## amorphous InGaZnO4 of low density (5.24 g/cm³), In atom (with a share of the trapped electrons; neighbours O at 2.13, 2.29 and 2.50 Å; nearest metal Zn at 3.02 Å; 3.78 Å from the defect) at interstitial H (charge -1; as a hydroxyl; nearest metals Zn at 2.5 Å, In at 2.7 Å, In at 2.9 Å, Zn at 3.0 Å and In at 3.4 Å)
HSE06 on r2SCAN geometries results
remark: such values missed their lab check, which had only other elements; a learned potential made the glass; the structure isn't a minimum in HSE06; it may ionize in a larger cell; metals trap two of the electrons, and in HSE06 such forms are almost never as stable as charge +1
quadrupole coupling C_Q of ¹¹⁵In: -393 MHz
field-gradient asymmetry η: 0.51